Simulation summary

DFT-PBE run on trigonal HfMoN2 [#164], (10-10) plane strained biaxially by -2% finished: c = 5.679 Å, volumetric mass density = 11.70 g/cm³, avg. NN distance r_NN = 2.209 Å, smallest first-neighbour distance of nitrogen = 2.200 Å, distance from nitrogen to the furthest atom in its first coordination sphere = 2.242 Å, out-of-plane strain normal to (10-10) = 1.512 %
optB88-vdW run on tetragonal Bi2Pd, -3.6% [110] uniaxial strain finished: density of states N(E) averaged over approximately E_F ± 0.2 eV = 0.429 states/eV per atom, average Fermi velocity = 8.371 10⁵ m/s, tension-positive uniaxial stress = -1.633 GPa
DFT (LDA) run on orthorhombic ScCdInO4 [#74], +3% [100] uniaxial strain finished: directionally averaged hole effective mass (harmonic mean) = 1.880 m_e
AM05 run on spinel LiTi2O4 [Fd-3m], +1.5% biaxial strain in the (001) plane finished: density of states N(E) averaged over approximately E_F ± 0.4 eV = 0.334 states/eV per atom
DFT-PBEsol run on tetragonal HfSnTe4 [#82], (001) plane strained biaxially by -1.2% (remark: doubtful: the gap is so narrow that the bands may be inverted) finished: directionally averaged hole effective mass (harmonic mean) = 0.462 m_e
DFT-PBE run on orthorhombic Cd3HgSe2Te2 [#25], (001) plane strained biaxially by -3% finished: mean atomic volume = 33 Å^3/atom
PW91 run on hexagonal HfTaNi6 [#187], (11-20) plane strained biaxially by +1% finished: density of states N(E) averaged over approximately E_F ± 0.2 eV = 0.463 states/eV per atom
GFN1-xTB (tight binding) run on Al4P3As [Cm] (remark: without LO-TO splitting) finished: top zone-centre optical mode = 395 1/cm
MS2 run on Si2GeSn [P-4m2], +1% biaxial strain in the (001) plane finished: mean atomic volume = 24 Å^3/atom
DFT-PBEsol run on rhombohedral yttrium monoaluminate [#167], +1.5% [0001] uniaxial strain (remark: without LO-TO splitting) finished: top zone-centre optical mode = 754 1/cm
revTPSS run on 6H-carborundum, relaxed at 12 GPa from form 2 of P63mc finished: enthalpy H with P63mc (form 1) taken as zero = 0.090 meV per atom
DFT-PBE run on tetragonal niobium monophosphide [#109], (100) plane strained biaxially by -0.8% finished: mean atomic volume = 16 Å^3/atom
RPBE run on titanium mononitride finished: density of states N(E) averaged over approximately E_F ± 0.2 eV = 0.440 states/eV per atom, average Fermi velocity = 6.841 10⁵ m/s, G_H = 174.4 GPa, Hill-averaged Young's modulus = 429.1 GPa, c11 = 542.1 GPa, c12 = 125.9 GPa; vs lab value: shear modulus 173 GPa (Brillouin scattering), Young's modulus 440 GPa, C11 625 GPa (cubic), C12 165 GPa (cubic)
DFT-PBE run on K2SbNbO6 [P4/mmm], -2.4% biaxial strain in the (001) plane finished: calculated band gap E_g = 1.1 eV
PET-MAD-S 1.6 (machine-learned potential) run on trigonal GaAlSb2 [#156] finished: mean atomic volume = 29 Å^3/atom
DFT-r2SCAN run on tetragonal InAuO [#111] finished: mean atomic volume = 20 Å^3/atom